crystal & symmetry & method & result \\
\hline
tetragonal SrMgAl & P4/nmm, tetragonal & DFT-PBEsol & C33 42.98 GPa; C44 21.18 GPa; isotropically averaged Drude plasma energy 3.738 eV; ħω_p,ab 4.322 eV; intraband plasma frequency ωp (E ∥ c) 2.134 eV; ρ × λ (directional average) 18.59 10⁻¹⁶ Ω m² \\
hexagonal Mo3Ru2Ni & P-6m2, hexagonal & HSEsol & C33 534.1 GPa; C44 118.9 GPa; Poisson's ratio from the Hill-averaged bulk and shear moduli 0.333; aggregate compressional wave velocity VP 6.425 km/s; transverse elastic wave velocity in the polycrystal 3.216 km/s; θD from the mean sound velocity 450.1 K \\
hexagonal ZrPdSn & P63mc, hexagonal & DFT-PBEsol & C33 148.9 GPa; C44 65.38 GPa; ħω_p,ab 2.200 eV; ρ × λ (directional average) 42.09 10⁻¹⁶ Ω m²; ρ0λ within the basal plane 42.73 10⁻¹⁶ Ω m²; Poisson's ratio from the Hill-averaged bulk and shear moduli 0.296 \\
tetragonal CaZr2Ni2 & I4/mmm, tetragonal & DFT-PBEsol & C33 104.2 GPa; C44 32.65 GPa; Poisson's ratio from the Hill-averaged bulk and shear moduli 0.327; aggregate compressional wave velocity VP 4.960 km/s; transverse elastic wave velocity in the polycrystal 2.513 km/s; θD from the mean sound velocity 310.5 K \\
hexagonal Ti6RhTe2 & P-62m, hexagonal & DFT-PBEsol & C33 194.0 GPa; C44 71.23 GPa; Poisson's ratio from the Hill-averaged bulk and shear moduli 0.307; aggregate compressional wave velocity VP 5.605 km/s; transverse elastic wave velocity in the polycrystal 2.957 km/s; θD from the mean sound velocity 380.1 K \\
BaZnGa3 & I-4m2 & DFT-PBEsol & C33 88.17 GPa; C44 45.39 GPa; Poisson's ratio from the Hill-averaged bulk and shear moduli 0.238; aggregate compressional wave velocity VP 3.995 km/s; transverse elastic wave velocity in the polycrystal 2.341 km/s; θD from the mean sound velocity 278.6 K \\
trigonal Ca2SCl2 & P-3m1, trigonal & rVV10 & C33 30.76 GPa; C44 12.85 GPa; Poisson's ratio from the Hill-averaged bulk and shear moduli 0.264 \\
Hg3Mg3ZnSe7 & R3 & DFT-PBEsol & C33 81.59 GPa; C44 13.69 GPa; maximum zone-centre vibrational frequency of the computational cell 281.0 cm^-1; E_mix (ref. Hg3Zn4Se7 and Hg3Mg4Se7, both R3) 1.651 meV per atom; Poisson's ratio from the Hill-averaged bulk and shear moduli 0.358; aggregate compressional wave velocity VP 3.538 km/s \\
tetragonal YFe2Si2 & I4/mmm, tetragonal & DFT-r2SCAN & C33 224.2 GPa; C44 94.05 GPa; Poisson's ratio from the Hill-averaged bulk and shear moduli 0.241; aggregate compressional wave velocity VP 6.886 km/s; transverse elastic wave velocity in the polycrystal 4.021 km/s; θD from the mean sound velocity 541.4 K \\
tetragonal La2IrCuC & P4/mmm, tetragonal & DFT-PBEsol & C33 397.4 GPa; C44 21.68 GPa; isotropically averaged Drude plasma energy 4.151 eV; ħω_p,ab 3.889 eV; intraband plasma frequency ωp (E ∥ c) 4.630 eV; ρ × λ (directional average) 17.27 10⁻¹⁶ Ω m² \\
rhombohedral ordered NbSe1.75S0.25 & R3m, rhombohedral & rVV10 & C33 51.90 GPa; C44 9.16 GPa; maximum zone-centre vibrational frequency of the computational cell 327.8 cm^-1; Poisson's ratio from the Hill-averaged bulk and shear moduli 0.316 \\
tetragonal Co2HfGe2 & I4/mmm, tetragonal & DFT-PBEsol & C33 301.8 GPa; C44 85.56 GPa; Poisson's ratio from the Hill-averaged bulk and shear moduli 0.307; aggregate compressional wave velocity VP 5.278 km/s; transverse elastic wave velocity in the polycrystal 2.783 km/s; θD from the mean sound velocity 384.2 K \\
tetragonal V2Ru & P4/mmm, tetragonal & GAM & C33 378.8 GPa; C44 106.9 GPa; Poisson's ratio from the Hill-averaged bulk and shear moduli 0.286; aggregate compressional wave velocity VP 6.625 km/s; transverse elastic wave velocity in the polycrystal 3.627 km/s; θD from the mean sound velocity 506.5 K \\
tetragonal BaMgAg2Al & I-4m2, tetragonal & DFT-PBEsol & C33 61.58 GPa; C44 23.11 GPa; isotropically averaged Drude plasma energy 4.757 eV; ħω_p,ab 5.268 eV; intraband plasma frequency ωp (E ∥ c) 3.519 eV; ρ × λ (directional average) 14.71 10⁻¹⁶ Ω m² \\
trigonal SrYPt2Ga2 & P-3m1, trigonal & DFT-PBEsol & C33 84.53 GPa; C44 27.32 GPa; isotropically averaged Drude plasma energy 5.049 eV; ħω_p,ab 5.805 eV; intraband plasma frequency ωp (E ∥ c) 3.012 eV; ρ × λ (directional average) 12.65 10⁻¹⁶ Ω m² \\
ScCu4ZnAl2 & P4/mmm & DFT-PBEsol & C33 133.3 GPa; C44 74.16 GPa; Poisson's ratio from the Hill-averaged bulk and shear moduli 0.336; aggregate compressional wave velocity VP 5.333 km/s; transverse elastic wave velocity in the polycrystal 2.650 km/s; θD from the mean sound velocity 370.4 K \\
tetragonal ZrRuCoSi2 & I-4m2, tetragonal & DFT-PBEsol & C33 340.5 GPa; C44 97.64 GPa; isotropically averaged Drude plasma energy 4.401 eV; ħω_p,ab 3.763 eV; intraband plasma frequency ωp (E ∥ c) 5.458 eV; ρ × λ (directional average) 13.37 10⁻¹⁶ Ω m² \\
Ga3AlN3Sb & R3m & DFT-PBEsol & C33 199.7 GPa; C44 41.36 GPa; Poisson's ratio from the Hill-averaged bulk and shear moduli 0.350; aggregate compressional wave velocity VP 5.567 km/s; transverse elastic wave velocity in the polycrystal 2.674 km/s; θD from the mean sound velocity 365.3 K \\
tetragonal Pt8Cu2ZnHg & I4/mmm, tetragonal & DFT-PBEsol & C33 288.4 GPa; C44 73.30 GPa; Poisson's ratio from the Hill-averaged bulk and shear moduli 0.369; aggregate compressional wave velocity VP 4.173 km/s; transverse elastic wave velocity in the polycrystal 1.903 km/s; θD from the mean sound velocity 261.2 K \\
tetragonal Pd2Cu2Zn & I4/mmm, tetragonal & DFT-PBEsol & C33 193.9 GPa; C44 103.6 GPa; Poisson's ratio from the Hill-averaged bulk and shear moduli 0.350; aggregate compressional wave velocity VP 4.922 km/s; transverse elastic wave velocity in the polycrystal 2.366 km/s; θD from the mean sound velocity 337.5 K \\
tetragonal PtCd3 & P4/mmm, tetragonal & DFT-r2SCAN & C33 93.57 GPa; C44 12.86 GPa; Poisson's ratio from the Hill-averaged bulk and shear moduli 0.417; aggregate compressional wave velocity VP 3.007 km/s \\
tetragonal Ca2YMg3 & P4/mmm, tetragonal & DFT-PBEsol & C33 37.50 GPa; C44 31.03 GPa; isotropically averaged Drude plasma energy 3.703 eV; ħω_p,ab 3.832 eV; ρ × λ (directional average) 14.52 10⁻¹⁶ Ω m²; ρ0λ within the basal plane 13.86 10⁻¹⁶ Ω m² \\
tetragonal Y4MoAl3 & I4/mmm, tetragonal & DFT-PBEsol & C33 106.4 GPa; C44 56.33 GPa; Poisson's ratio from the Hill-averaged bulk and shear moduli 0.277; aggregate compressional wave velocity VP 5.106 km/s; transverse elastic wave velocity in the polycrystal 2.835 km/s; θD from the mean sound velocity 333.8 K \\
trigonal Y2Pt3PdZn2 & P3m1, trigonal & DFT-PBEsol & C33 196.0 GPa; C44 46.40 GPa; Poisson's ratio from the Hill-averaged bulk and shear moduli 0.342; aggregate compressional wave velocity VP 4.146 km/s; transverse elastic wave velocity in the polycrystal 2.030 km/s; θD from the mean sound velocity 258.5 K \\